When arsenopyrite-type RhP₂(100) surface (15.8 Å film) is calculated with rev-vdW-DF2, the E_vac − E_VBM is 5.4 eV.